DFT results

Ga2K2As2O7 (Imm2, orthorhombic) by r²SCAN => calculated direct gap E_g^dir 4.05 eV